Computed values

plutonium(III) oxysulfide in P-3m1 | TM | maximum site-projected spin moment 4.911 μ_B
Sc<sub>5</sub>SbSe<sub>4</sub> in C2/m, Cl<sub>Se</sub> (site 1 of 2), substituted fraction x = 1/12 | DFT (r2SCAN) | lattice parameter a 6.815 angstrom | cell parameter along the b axis 19.69 angstrom | unit cell dimension c 3.920 angstrom | doped-site bond distance d<sub>avg</sub>, averaged over the 6 nearest neighbours 2.991 angstrom | change in average atomic volume 0.460 %
CsSbCl6 in R-3, neutral Cs vacancy, 32-atom cell | DFT (r2SCAN) | total spin magnetic moment of the cell 1.003 μ_B | maximum site-projected spin moment 0.042 μ_B
Ru<sub>5</sub>Pt<sub>4</sub> in I4/mmm, Cu<sub>Pt</sub>, substituted fraction x = 1/12 | DFT (r2SCAN) | substitution energy 0.8 eV
Hf<sub>4</sub>MnFe<sub>3</sub> in P4/mmm, neutral Hf<sub>Mn</sub>, supercell of 32 atoms | DFT (PBEsol) | density of states within about 0.4 eV of the Fermi energy 0.687 states/eV per atom | total spin magnetic moment of the cell 0.000 μ_B | maximum site-projected spin moment 0.000 μ_B
CoPt2Ni4 in C2/m, (100) surface, 8.4 Å film | HISS | density of states within about 0.2 eV of the Fermi energy 0.263 states/eV per atom | spin polarization near the Fermi level -15.67 % | maximum site-projected spin moment 2.531 μ_B
TiPt<sub>2</sub>Zn<sub>2</sub> (001) surface in C2/m, 13.3 Å slab | hybrid DFT (HSE06) (remark: doubtful: it includes the strain energy of another functional's geometry) | E<sub>surf</sub> 1.3 J m⁻²
Rb2NaRhBr6 in P-3m1, neutral F interstitial, 30-atom cell | DFT (r2SCAN) | maximum atomic displacement in the host lattice 1.552 angstrom
ordered Hf<sub>0.25</sub>Ti<sub>0.75</sub>Ge<sub>0.5</sub>Si<sub>1.5</sub> in C2 | r2SCAN+SOC | density of states within about 0.4 eV of the Fermi energy 0.329 states/eV per atom
Rb<sub>2</sub>AgAuH<sub>6</sub> (100) surface in I4/mmm, 8.7 Å slab | HISS | ionisation energy 5.6 eV
ilmenite nickel(II) titanate (11-20) surface in R-3, 7.5 Å slab | DFT (PBEsol) (remark: not the ground state) | magnetization M 0.4 μ_B/atom
VNCl<sub>4</sub> in P-1, C<sub>N</sub>, substituted fraction x = 1/6 | LC-ωPBE | theoretical largest eigenvalue gap in the neighborhood of the Fermi level 7.434 eV | theoretical gap between the highest occupied and lowest unoccupied levels 7.434 eV | total spin magnetic moment of the cell 1 μ_B
Co<sub>2</sub>PtNiCu<sub>4</sub> (11-20) surface in P3m1, 3.8 Å slab | DFT (r2SCAN) | mean nearest-neighbour (NN) spacing 2.382 angstrom | slab thickness between the outermost nuclei 2.658 angstrom | smallest interatomic separation 2.171 angstrom
YbAuSb (10-10) surface in P6<sub>3</sub>mc, 8.1 Å slab | hybrid DFT (HSE06) (remark: doubtful) | theoretical minimum direct band gap 0.403 eV
Pt<sub>7</sub>Ag<sub>5</sub> in Cm, Fe<sub>Pt</sub> (site 5 of 7), substituted fraction x = 1/21 | DFT (r2SCAN) | lattice parameter a 9.332 angstrom | cell parameter along the b axis 2.784 angstrom | unit cell dimension c 14.91 angstrom | doped-site bond distance d<sub>avg</sub>, averaged over the 12 nearest neighbours 2.799 angstrom | change in average atomic volume -0.212 %
NbNi<sub>4</sub>Al<sub>5</sub> in P4/mmm | r2SCAN+rVV10 | enthalpy of formation -0.6 eV/atom